First-principles data

| formula | symmetry | case | method | remark | result | experimental value |
|---|---|---|---|---|---|---|
| Tl2O | R-3m | - | rev-vdW-DF2 | - | calculated energy gap 0.48 eV | - |
| BaPtSb | P-6m2, #187 | (11-20) face, 9.1 Å film | PBEsol | - | E_vac − EF 3.53 eV | - |
| Al5P2As3 | R3m, #160 | - | SevenNet-0 (machine-learned potential) | - | single-crystal elastic constant C44 32.18 GPa; Hill-averaged Poisson ratio 0.299; empirically predicted hardness HV 5.404 GPa; longitudinal wave velocity of the polycrystalline aggregate 6.312 km/s; S-wave velocity of the polycrystalline material 3.381 km/s; elastic Debye temperature θD 399.0 K | - |
| MoAl2 | Cmmm, #65 | (010) face, 18.2 Å film | r2SCAN | - | E_vac − EF 4.32 eV | - |
| Ag4Br3Cl | Pm-3m, #221 | Cl(i) (q = 0), 32-atom cell, from the pure elements | r2SCAN | - | defect formation enthalpy ΔHf 0.67 eV | - |
| B27 titanium monosilicide | - | - | r2SCAN+rVV10 | - | calculated energy gap 0.00 eV | band gap 0 eV (metallic, no gap) |
| antifluorite magnesium silicide | - | (110) face, 4.5 Å film | SCAN | - | ionization potential 3.87 eV | - |
| rock salt tin selenide | - | (001) face, 8.9 Å film | MS2 | - | E_surf 0.28 J m⁻² | - |
| antifluorite magnesium germanide | Fm-3m, #225 | V(Ge) (q = 0), 24-atom cell | r2SCAN | doubtful: the moment doesn't fit the electron count, so bands are partly filled on this k-mesh | total spin magnetic moment of the cell 0.814 μ_B; largest local magnetic moment (spin contribution) 0.015 μ_B | - |
| InAlNSb | R3m, #160 | (11-20) face, 3.8 Å film | PET-MAD-S 1.6 (machine-learned potential) | - | E_surf 0.26 J m⁻² | - |
| Al4P3As | P-4m2, #115 | P(Al) (q = 0) (next to 4 P), under +1.5% of biaxial strain in the (001) plane, 32-atom cell, from the pure elements | PET-OMat-S (machine-learned potential) | - | defect formation enthalpy ΔHf 2.75 eV | - |
| Fe2CoPd | P4/mmm, #123 | - | PBE | - | formation energy -0.05 eV atom⁻¹ | - |
| wurtzite indium antimonide | - | (10-10) face, 3.9 Å film | LDA | - | electron affinity 3.91 eV | InSb (phase not stated): electron affinity 4.59 eV (77 K) |
| TiAl2GaO6 | R3, #146 | - | r2SCAN | - | calculated energy gap 0.00 eV | - |
| W14TaMo | I-42m, #121 | - | LAK | doubtful: it includes the strain energy of another functional's geometry | enthalpy of mixing ΔH_mix from the P-4m2 end members W7Mo and W7Ta -6.611 meV per atom | - |
| Ta3WMo3 | R3m, #160 | V(Ta) (q = 0) (site 3 of 3), 28-atom cell, from the pure elements | PET-OMAD-S (machine-learned potential) | - | defect formation enthalpy ΔHf 4.36 eV | - |
| LiNiOS | P3m1, #156 | - | r2SCAN | - | mean density of states in a window of roughly ±0.4 eV centred on EF 0.522 states/eV per atom | - |
| LaB4C2 | Amm2, #38 | Cl(C), 1 in 8 | PBE | - | substitution energy 0.95 eV | - |
| SnSSe | C2/m, #12 | two-dimensional (2D) nanosheet, 3 layers | r2SCAN+D3(BJ) | - | average nearest-neighbor distance 2.614 angstrom; z_max − z_min of the atomic positions 15.46 angstrom; average interlayer spacing 6.128 angstrom | - |
| InGa4AlN6 | Cm, #8 | - | PBE | - | lattice parameter along the a axis 5.651 angstrom; unit cell dimension b 9.783 angstrom; unit-cell parameter c 5.296 angstrom | - |
| TiNbO4 | - | film with its surfaces parallel to the (010) planes, about 10 Å thick ({110} on the underlying tetragonal axes) | LDA | - | E_vac − EF 4.43 eV | - |
| In2AlGaS6 | R3, #146 | - | MACE-MPA-0 (machine-learned potential) | - | formation energy -0.61 eV atom⁻¹ | - |
| SiGe | I-4m2, #119 | (100) face, 7.8 Å film, hydrogen-capped | PW91 | - | electron affinity 3.38 eV | - |
| Ga5P2As3 | R3m, #160 | - | PBEsol+D3 | doubtful: it includes the strain energy of another functional's geometry | formation energy -0.35 eV atom⁻¹ | - |